Computed values

DFT-PBEsol predicts that Ru self-diffusion along the coincidence interface of Ru(0001) with Al-terminated α-Al2O3(0001) (matched at 3:1 surface cells, rotated by 30°, Al2O3 strained by -1.6% and -1.6%) (remark: the same calculation in r2SCAN missed its lab check; an idealized interface; not relaxed in its magnetic state; the cell's two interfaces act on each other across the thin layer) has a formation energy of the Ru vacancy of 1.30 eV.